Computed values

According to r2SCAN, an O atom (bonded to 2 In, 1 Ga and 1 Zn; 2.57 Å from the defect) at an O vacancy (charge +2; the missing O was bonded to 2 In and 2 Zn; nearest metals In at 2.2 Å, Zn at 2.3 Å, Zn at 2.4 Å, In at 2.5 Å and In at 3.4 Å) in a-InGaZnO (In:Ga:Zn = 4:2:3) (remark: not checked against measurements; a learned potential made the glass; without the cell's charged background, about 0.2 eV higher per unit of positive charge; with the core hole its sign may differ) has an initial-state O 1s binding-energy shift (relative to its element's mean in the defect-free film) of 0.16 eV and an initial-state O 1s binding-energy shift (relative to the same atom without the defect) of 0.58 eV.
At the RPBE//rev-vdW-DF2 level, the reaction Ru(EtCp)2* → Ru(cyclo[C(CHCH3)CHCHCHCH])(EtCp)* + H* on Ru(0001) precovered with 7.5 O per nm² (1.59 nm² cell) (remark: the barrier may be too high, as the path starts above the reactants' lowest state; any barrier to entering the layer is left out) shows an energy of the transition state relative to the gas-phase reactant of 1.76 eV.
At the HSE06 on r2SCAN geometries level, a Ga atom (bonded to 4 O at 1.85 to 1.89 Å) in amorphous In-Ga-Zn oxide (In:Ga:Zn = 2:1:1) (defect-free, quenched sample 3) (remark: such values missed their lab check; a learned potential made the glass) shows a quadrupole coupling C_Q of ⁷¹Ga of -8.7 MHz.
According to r2SCAN on HSE06 geometries, the point defect C_{N} in hexagonal BN (at the measured lattice, charge 0, spin 1/2, about D3h symmetry, nucleus: B with 2 N at 1.44 Å and 1 C at 1.51 Å, 1.51 Å from the atom with the most spin, mean of 3 alike) (remark: in a test radical the isotropic part was over 25% off the all-electron value) has an isotropic ¹¹B hyperfine coupling a of -20.9 MHz and an axial ¹¹B hyperfine coupling b (A∥ = a + 2b) of -1.99 MHz.
At the r2SCAN+rVV10 level, one NO molecule in Si32P4O74 supercell representing PSG with Si/P = 8 (at one cell's bottleneck, in a ring of 12 Si, 1 P and 13 O atoms, centred 2.22 Å from the nearest atom of the undisturbed glass, closest contact O to O 2.51 Å, at the transition state) (remark: the glass is a bond-switching model; the search can miss sites where the gas takes an electron or reacts) shows a harmonic wavenumber of the guest with the glass held still (highest mode) of 1980 cm-1, a harmonic wavenumber of the guest with the glass held still (2nd highest mode) of 280 cm-1, a harmonic wavenumber of the guest with the glass held still (3rd highest mode) of 190 cm-1, a harmonic wavenumber of the guest with the glass held still (4th highest mode) of 160 cm-1 and a harmonic wavenumber of the guest with the glass held still (5th highest mode) of 110 cm-1.
According to r2SCAN-D4//ωB97X-D3(BJ), the gas-phase bond fission of RuO2H yielding Ru(O)H + O (remark: not checked against measurements) has a bond dissociation energy at 0 K of 5.41 eV.
According to harmonic transition-state theory on RPBE//rev-vdW-DF2, *CF2 → *CF + *F over W(110) (remark: no saddle, as the path falls straight to the products) has a log10 of the forward rate constant in s⁻¹ (200 °C) of 13.0, a log10 of the forward rate constant in s⁻¹ (300 °C) of 13.1, a log10 of the forward rate constant in s⁻¹ (400 °C) of 13.1 and a log10 of the backward rate constant in s⁻¹ (300 °C, per site at unit coverages) of -8.1.
According to LDA, Ca-doped polar orthorhombic HfO2 (Pca2₁) with Ca on 3.12% of cation sites and charge-compensating vacancies on 1.56% of O sites ((111) film at -1% biaxial strain, one quasi-random Hf31CaO63 cell, uniform polarization reversal with the polar and spacer layers swapping roles) (remark: the same calculation in r2SCAN+rVV10 missed its lab check; real films switch at far lower fields) has an intrinsic coercive field from the path's steepest slope (forward) of 13.9 MV/cm and an intrinsic coercive field from the path's steepest slope (backward) of 12.4 MV/cm.
According to scalar-relativistic PBE0, an isolated O⁰–La⁰ atom pair (lowest electronic state found, classical scattering by the repulsive part of the potential, by centre-of-mass energy) (remark: not checked against measurements; the basis may hold a barely bound electron too tightly) has a momentum-transfer cross section (at 3000 eV) of 0.430 Å².
According to ωB97X-D3(BJ), gaseous AlH2⁺ (singlet, cation of: aluminium dihydride) has a zero-point energy of 0.331 eV.
At the r2SCAN+rVV10 level, one Zn adatom on free-standing monolayer h-BN with a tetravacancy (one N and its three neighbours removed) with O substituted at all 6 rim sites (at the transition state for passing through) shows a distance from the sheet's mid-plane of 0.00 Å, a Bader charge of Zn of 0.14 e, a Hirshfeld moment of Zn of 0.00 μB, a net spin moment of 0 μB, a shortest Zn-O distance of 2.59 Å and a shortest Zn-B distance of 2.96 Å.
At the DLPNO-CCSD(T)/CBS//B3LYP-D4 plus ωB97M-V/SMD solvation with no outer waters level, the aqueous equilibrium [SbF(OH)3]⁻ + HF ⇌ [SbF2(OH)2]⁻ + H2O (remark: not checked against measurements, and ωB97M-V/SMD's mean absolute error on binding constants is 8.1 log units) shows a log10 of the equilibrium constant at 25 °C of 9.5.